The (110) surface of diamond-cubic Ge (Fd-3m) (4.0 Å film, hydrogen-capped) was studied in rSCAN (remark: doubtful: it includes the strain energy of another functional's geometry), where its surface formation energy with respect to the bulk and H2 molecules equals 0.314 J/m2.